Calculated properties

trigonal TaNbW$_2$Co$_8$ (P3m1, no. 156), uniaxial [1$\bar{1}$00] strain of -4.5% by r2SCAN => mean lateral strain ε$_{lat}$ 1.427 %